(001)-oriented monoclinic Ga5Zn2Ag4 surface (C2/m), 18.9 Å film; DFT (r2SCAN); average nearest-neighbor distance ⟨dNN⟩: 2.696 Å; height difference between the highest and lowest nuclei in the film: 18.00 Å; shortest interatomic distance: 2.612 Å
tetragonal Ti2LaBaO5 (P4/mmm), K_Ba defect, 1 in 4; hybrid DFT (HSE06); DOS near EF (about ±0.4 eV): 0.263 states/eV per atom
ZrS (I41md), Bi substituting for Zr, 1 in 18; MS1 (remark: doubtful: it includes the strain energy of another functional's geometry); energy of substitution: 4.7 eV
trigonal Cu2MgCa2 (P-3m1), H_i⁰ defect, 30-atom cell; DFT (r2SCAN); DOS near EF (about ±0.4 eV): 0.602 states/eV per atom
Hf5S4Se4Te2 (Cm), Sb substituting for Se (site 3 of 4), 1 in 8; DFT (LDA) (remark: doubtful: it includes the strain energy of another functional's geometry); energy of substitution: 2.3 eV
trigonal Rh2Ru (P-3m1); WC; DOS near EF (about ±0.4 eV): 1.138 states/eV per atom
(10-10)-oriented hexagonal Ga6YCa2 surface (P6/mmm), 6.3 Å film; DFT (PBEsol) (remark: doubtful); DOS near EF (about ±0.2 eV): 0.672 states/eV per atom
YPd2Sb, (11-20) film, about 11 Å thick (on the ordered crystal's own axes), with Ag for the outermost Pd; DFT (r2SCAN); DOS near EF (about ±0.2 eV): 0.450 states/eV per atom
orthorhombic AgCNS, Sn_Ag defect, 1 in 8; AM05 (remark: doubtful: it includes the strain energy of another functional's geometry); energy of substitution: 1.0 eV
β-Sr2SiO4, Mg_Sr defect (17-fold site), 1 in 16; r²SCAN+D3(BJ)-ATM (remark: doubtful: the cell isn't fully relaxed); computed width of the largest electronic gap close to EF: 5.178 eV; computed E_LUMO − E_HOMO: 5.178 eV
Ta2PtPd4 (C2/m); DFT (r2SCAN); volume: 15 Å^3/atom
Mn5Si3-type Ti5Si3, W_Si defect, 1 in 12; r²SCAN+D3(BJ)-ATM; DOS near EF (about ±0.4 eV): 0.710 states/eV per atom
(010)-oriented monoclinic AlGaB2P4 surface (Cm), 7.0 Å film; hybrid DFT (HSE06); computed min. direct gap: 1.693 eV
tetragonal Al2Ru3Ta (P4/mmm), Zr_Ta defect, 1 in 4; MS-PBEl (remark: doubtful: it includes the strain energy of another functional's geometry); energy of substitution: 0.2 eV
rhombohedral Zn4Sc2MgCa (R-3m), Sc_Zn⁰ defect (next to 3 Ca, 1 Mg, 4 Sc and 6 Zn), 32-atom cell, from the pure elements; DFT (LDA) (remark: doubtful: it includes the strain energy of another functional's geometry); ΔEf: 1.0 eV
Hf2YN3, slab cut parallel to the (11-20) plane, about 10 Å thick (on the ordered crystal's own axes), with Sc for the outermost Y; hybrid DFT (HSE06); computed bandgap energy: 0.0 eV
(010)-oriented orthorhombic Cr2O3 surface (Immm), 3.9 Å film; SOGGA (remark: not the ground state); maximum site-projected spin moment: 2.837 Bohr magnetons
(100)-oriented tetragonal GaPtNb6 surface (I4/mmm), 7.1 Å film; DFT (PBEsol); DOS near EF (about ±0.2 eV): 1.201 states/eV per atom
cubic RhLiNa2H6 (Fm-3m), Pb_Li defect, 1 in 4; DD-r²SCANH; computed width of the largest electronic gap close to EF: 1.003 eV; computed E_LUMO − E_HOMO: 0.000 eV; net μ_spin per cell: 1 Bohr magnetons; maximum site-projected spin moment: 0.238 Bohr magnetons
(100)-oriented monoclinic Sn3Ag8 surface (C2/m), 13.6 Å film; TASK; work function: 3.8 eV
(010)-oriented orthorhombic Ga5NiSc6 surface (Cmmm), 20.8 Å film; hybrid DFT (HSE06); DOS near EF (about ±0.2 eV): 0.435 states/eV per atom
NiCdF4, slab cut parallel to the (010) plane, about 10 Å thick ({110} on the underlying tetragonal axes), with H for the outermost F; HSEsol; maximum site-projected spin moment: 1.788 Bohr magnetons
trigonal ordered HfS1.5Se0.5 (P3m1), As_S defect (site 1 of 3), 1 in 12; HSE06+D3(BJ); computed E_LUMO − E_HOMO: 0.000 eV
monoclinic SnTi2WS8 (C2/m), W_i⁰ defect, 36-atom cell, from the pure elements; rev-vdW-DF2 (remark: doubtful: it includes the strain energy of another functional's geometry); ΔEf: 0.8 eV
(10-10)-oriented trigonal Cr4Mo2V3 surface (P-3m1), 10.8 Å film; hybrid DFT (HSE06); computed bandgap energy: 0.0 eV
(010)-oriented monoclinic KCNSe surface (P21/c), 11.2 Å film; DFT (r2SCAN) (remark: doubtful: the cell isn't fully relaxed); ionization potential: 5.8 eV
MgAgCu2 (I4/mmm), (100) surface, 3.8 Å film; DFT (r2SCAN); DOS near EF (about ±0.2 eV): 0.414 states/eV per atom
InGaSb2 (C222), neutral Ga vacancy (site 2 of 2), 36-atom cell; DFT (r2SCAN); DOS near EF (about ±0.4 eV): 0.399 states/eV per atom
orthorhombic MnMg2CaSe4 (Fmmm), v_Mg⁰ defect, 32-atom cell; hybrid DFT (HSE06); computed width of the largest electronic gap close to EF: 1.768 eV; computed E_LUMO − E_HOMO: 0.524 eV; net μ_spin per cell: 2 Bohr magnetons; maximum site-projected spin moment: 4.462 Bohr magnetons
triclinic Ag2BaSiSTe3 (P1); SevenNet-0 (machine-learned potential); bulk modulus: 24 GPa
hexagonal Bi3TiBa (P63/mmc), Sr_Ba defect, 1 in 6; DFT (r2SCAN); unit-cell parameter a: 7.593 Å; lattice parameter c: 6.373 Å; average distance from the impurity site to the 12 nearest atoms: 3.763 Å; relative change in volume per atom: -0.683 %
orthorhombic LiH2SeI (Pmma), v_I⁰ defect, 40-atom cell; DFT (r2SCAN); net μ_spin per cell: 1 Bohr magnetons; maximum site-projected spin moment: 0.064 Bohr magnetons